Computed values

1. β-Si3N4(0001) surface with 6.0 NH2 and 6.0 NH groups per nm², surface N atom (bonded to H and Si, and to Si of the adsorbate; donating an H bond to N; level with the adsorbate-free surface's top heavy atom) beside the adsorbed product of the step N-H* + Si(nPr)Cl3 → N-Si(nPr)Cl2* + HCl, adsorbate coverage of 0.67 per nm²: PBEsol ΔSCF on r2SCAN+rVV10 geometries (remark: its lab check passed, but had no case like this; the product may have lower forms) N 1s BE (vs. E_vac of the adsorbate-free surface, one-point calibration to experiment) 401.60 eV, N 1s core-level shift with respect to the substrate line 1.05 eV
2. α-cristobalite SiO2(101) with 4.9 NH2 per nm², N atom (in C9H24HfN3; bonded to 2 C and Hf; one of 2 alike) of the adsorbed product of the step N-H* + Hf(NEtMe)4 → N-Hf(NEtMe)3* + HNEtMe, coverage 0.61 per nm²: HSE06 ΔSCF on r2SCAN+rVV10 geometries (remark: its lab check passed, but had no case like this; one of several forms of this termination; the surface is metastable, as it has a lower form; the product may have lower forms) N 1s BE (vs. E_vac of the adsorbate-free surface, one-point calibration to experiment) 401.72 eV